DFT results

[r²SCAN] Cu2AuAl in P4/mmm: reflectance at 450 nm = 59 %, reflectance at 550 nm = 52 %, reflectance at 633 nm = 60 %, reflectance at 650 nm = 64 %